First-principles data

Crystal	Space group	System	Functional	Remark	Result
Co5AgS8	F-43m, #216	T = 300 K	DFT-r2SCAN	-	cubic forces at classical thermal displacements percent of harmonic 16; four phonon percent of heat carrying phonons scattering 5; tunnelling percent of conductivity 1
Al3LaSrO7	Cmm2, #35	-	DFT-r2SCAN	-	largest longitudinal e 0.35 C/m²; largest longitudinal d 3.8 pC/N; largest shear d 9.9 pC/N; size of hydrostatic d 0.9 pC/N; largest longitudinal g 38.0 mV m/N; largest thickness coupling k2 0.8 %
BiCa2SbO6	R3, #146	T = 600 K	DFT-r2SCAN	-	frequency below which heat is carried in 100 nm grains (50%) 57 cm-1; frequency below which heat is carried in 100 nm grains (90%) 286 cm-1
SrFe3(PO4)3	Imma	-	r2SCAN+U	-	magnetic moment 0.00 μB per atom
Ta3S2	Aem2, #39	electrons in the conduction band	r2SCAN + spin-orbit coupling	The undoped crystal's own electrons and holes change the coefficient by 10 μV/K or more up to 10²⁰ per cm³ at 300 K, up to 10²⁰ at 600 K and up to 10²¹ at 900 K, and the second set's often at heavier doping and lower temperature too. Those values, of which some even have their sign reversed, hang on the overlap, and on giving electrons and holes the same relaxation time. r2SCAN can close a real gap. HSE06 gives these bands no gap	Seebeck coefficient at 900 K (doping 1e+18 per cm³) 13 μV/K; Seebeck coefficient at 900 K (doping 1e+19 per cm³) 12 μV/K; Seebeck coefficient at 900 K (doping 1e+20 per cm³) -4 μV/K; Seebeck coefficient at 900 K (doping 1e+21 per cm³) -56 μV/K
C14H24Cl12MnN8Nb6	Fm-3m, #225	-	r2SCAN+rVV10	-	isochoric specific heat at 298 K 0.671 J/(g K)
VTaO4	C2/m, #12	-	DFT-HSE06	-	electronic permittivity 4.28; refractive index 2.07; birefringence 0.116; reflectance below the gap 0.121; electronic polarisability 9.58 Å³ per formula unit
paratellurite (tellurium(IV) oxide)	-	-	DFT-r2SCAN	-	band edge's slope at 300 K (valence edge at a fixed lattice) 0.41 meV/K; band edge's zero point shift (valence edge at a fixed lattice) 230 meV; band edge's shift at 300 K (valence edge at a fixed lattice) 307 meV